Calculated properties

Task: estimate the r²SCAN result for the (110) surface of ZrRuIn [Cmcm] (8.1 Å film).
Answer: density of states within about 0.2 eV of the Fermi level 0.598 states/eV per atom

Task: estimate the HSE result for a (11-20)-oriented CuIn4Pt2 surface [R-3m, No. 166] (film thickness 8.6 Å).
Answer: density of states within about 0.2 eV of the Fermi level 0.373 states/eV per atom

Task: estimate the v2-sregTM result for Ag2CuMg [I-4m2, No. 119].
Answer: density of states within about 0.2 eV of the Fermi level 0.295 states/eV per atom and mean Fermi velocity 12.12 10⁵ m/s

Q: What does AM05 give for PPd2 [Fm-3m, No. 225]?
A: The density of states within about 0.2 eV of the Fermi level is 0.670 states/eV per atom and the mean Fermi velocity is 5.845 10⁵ m/s.

Task: estimate the r²SCAN+SOC result for a (010)-oriented HfN5Sc4 surface [Immm, No. 71] (film thickness 4.5 Å).
Answer: density of states within about 0.2 eV of the Fermi level 0.339 states/eV per atom

Task: estimate the GGA-PBEsol result for a (001)-oriented Mo8NbTa2 surface [C2/m, No. 12] (film thickness 13.7 Å).
Answer: density of states within about 0.2 eV of the Fermi level 0.758 states/eV per atom

Task: estimate the SOGGA result for an atomically thin sheet of SeTa2Te2 [C2/m, No. 12] (1 layer thick).
Answer: density of states within about 0.2 eV of the Fermi level 0.478 states/eV per atom

Q: What does GGA-PBEsol give for Pt2Ta [I4/mmm, No. 139]?
A: The density of states within about 0.2 eV of the Fermi level is 0.410 states/eV per atom and the mean Fermi velocity is 5.141 10⁵ m/s.

Task: estimate the r²SCAN result for the (100) surface of UCoP2 [P4/nmm] (5.5 Å film) (remark: doubtful: the cell isn't fully relaxed).
Answer: density of states within about 0.2 eV of the Fermi level 0.885 states/eV per atom, spin polarisation near the Fermi level 36.20 % and largest spin moment on one atom 2.403 μB

Q: What does r²SCAN+rVV10 give for a (100)-oriented Sn2SrZn2 surface [P2_1/m, No. 11] (film thickness 9.4 Å) (remark: doubtful)?
A: The density of states within about 0.2 eV of the Fermi level is 0.245 states/eV per atom.

Q: What does LDA give for the (11-20) surface of Ni2CuAl4 [R-3m] (10.1 Å film)?
A: The density of states within about 0.2 eV of the Fermi level is 0.365 states/eV per atom.

Q: What does HSEsol give for a (101)-oriented V8W surface [I4/mmm, No. 139] (film thickness 11.3 Å)?
A: The density of states within about 0.2 eV of the Fermi level is 0.859 states/eV per atom.